Calculated properties

Task: estimate the r²SCAN, for the best-conducting or the mean polarisation result for monoclinic Nd$_2$IrAg [P2$_1$/m, #11] (remark: above a zero of ε1 at 1.61 eV that is too damped to count).
Answer: energy ħω_pl of the lowest plasma resonance (highest-conductivity or mean polarisation) 11.92 eV

Task: estimate the r²SCAN+rVV10, harmonic result for rhombohedral InAsTe$_3$ [R3m, #160] (element: As).
Answer: lowest Γ-point optical phonon frequency (r2SCAN, negative if imaginary) 39 1/cm, ω$_{max}$(Γ) (r2SCAN, no LO-TO splitting) 188 1/cm, softest cell-doubling zone-boundary phonon in r2SCAN (imaginary frequencies given as negative) -14 1/cm, frequency of the most unstable phonon mode from r2SCAN (negative, or 0 if all modes are stable) -14 1/cm and upper limit of the r2SCAN phonon spectrum 189 1/cm

Task: estimate the r2SCAN result for ScS2 [Immm].
Answer: ΔE$_f$ -1.72 eV per atom

Task: estimate the Boltzmann equation in r²SCAN result for monoclinic SrMgCoN$_2$ [C2/m, #12].
Answer: proportion of the phonon thermal conductivity due to interband tunnelling at 300 K in r2SCAN 1.53 % and mean phonon Γ/ω (r2SCAN, 300 K) 1.6 %

Task: estimate the r2SCAN result for cubic TiV$_4$W [F$\bar{4}$3m, #216].
Answer: net spin moment 0.00 μB per atom

Task: estimate the r²SCAN0 result for CaFe2O4-type CaGa$_2$O$_4$ (remark: without LO-TO splitting).
Answer: top zone-centre optical mode 712 1/cm

Q: What does evGW0 from r²SCAN give for chalcopyrite BeSnAs2 [I-42d]?
A: The lowest direct quasiparticle bandgap at the evGW₀ level is 1.78 eV.

Task: estimate the Ziman's formula (on r²SCAN's electron-phonon coupling, with PBEsol's spin-orbit correction) result for tetragonal HfSiSe [P4/nmm, #129].
Answer: r2SCAN phonon-limited temperature coefficient of resistivity α at 300 K with any correction for spin-orbit coupling 0.396 % per K

Task: estimate the r²SCAN+DMFT at 600 K with J = 1.1 eV and a fixed double counting, paramagnetic, with an assumed rate for phonons result for D8₈ Mn$_5$Si$_3$ (j: 1.1, double counting: fixed, bands: r2scan, kelvin: 600).
Answer: paramagnetic-state electrical resistivity at 600 K from dynamical mean-field theory 196 uOhm cm and S(600 K) from paramagnetic DMFT -3.3 μV K⁻¹

Q: What does r2SCAN give for the (012) face of triclinic Mn$_4$Al$_{11}$?
A: The vacuum work function is 4.22 eV.

Task: estimate the r²SCAN+rVV10 result for monoclinic MgZnPN$_3$ [Cc, #9].
Answer: ΔE$_f$ -0.89 eV per atom

Q: What does r²SCAN+rVV10 give for rhombohedral GaZr$_4$Se$_8$ [R$\bar{3}$m, #166]?
A: The mass per unit volume is 5.31 g/cm³, the energy above the convex hull of competing phases is 42 meV/atom, the cohesive energy of the solid is 5.15 eV per atom and the D(E$_F$) is 0.33 per eV per atom.